Computed values

Sr₂PdZrO₆ (P2₁/c), n-type carriers; HSE06 with spin–orbit coupling; thermopower S with 1e+18 carriers/cm³ at 600 K: -696 uV/K; thermopower S with 1e+19 carriers/cm³ at 600 K: -498 uV/K; thermopower S with 1e+20 carriers/cm³ at 600 K: -299 uV/K; thermopower S with 1e+21 carriers/cm³ at 600 K: -106 uV/K
Ba3Sb2P (P-62m), electrons; r²SCAN with spin–orbit coupling (remark: The undoped crystal's own electrons and holes change the coefficient by 10 μV/K or more up to 10¹⁸ per cm³ at 600 K and up to 10¹⁹ at 900 K, and the second set's often at heavier doping and lower temperature too. Those values hang on the gap, and on giving electrons and holes the same relaxation time. r2SCAN usually makes a gap too narrow. HSE06 gives these bands a gap of 0.62 eV); thermopower S with 1e+18 carriers/cm³ at 600 K: -406 uV/K; thermopower S with 1e+19 carriers/cm³ at 600 K: -371 uV/K; thermopower S with 1e+20 carriers/cm³ at 600 K: -197 uV/K; thermopower S with 1e+21 carriers/cm³ at 600 K: -48 uV/K